Simulation summary

Calculations on Si2P6O3F2 (No. 3) with HSE06 yield a computed band gap of 1.36 eV. With HSE06 with spin-orbit coupling, we obtain for Bi3KO4Cl2 (No. 38) an excess of the least direct gap over the band gap with spin-orbit coupling in HSE06 of 0.29 eV and a valley splitting of the valence edge in HSE06 of 44 meV. Calculations on CsCl-type TlMg with PBEsol yield a coherence length without defects of 642 nm, a product of λ and the phonons' mean square energy of 70 meV², a spread of the superconducting gap over the Fermi surface of 32 %, a London penetration depth without defects of 29 nm, a logarithmic mean energy of the phonons that couple of 6.1 meV and a depairing current density without defects of 19 MA/cm². With r2SCAN, we obtain for Bi2Pd3S2 (No. 12) a root-mean-square Fermi velocity of 6.05 10⁵ m/s and a ratio of the middle to the lowest plasma frequency of 1.3. Calculations on SnBrF (No. 62) with r2SCAN+rVV10 yield a density of 5.23 g/cm³, an energy above competing phases of 12 meV/atom and a cohesive energy of 3.59 eV/atom. Calculations on K3TlCl4 (Pm-3m) with HSE06 yield a computed least direct gap of 4.03 eV. Calculations on HgCdSiTe4 (Pc) with GW (G0W0@r2SCAN) yield a computed band gap of 1.92 eV. Calculations on Mg3LiNa2Sb3 (No. 174) with PBEsol yield a formation energy of -0.51 eV per atom.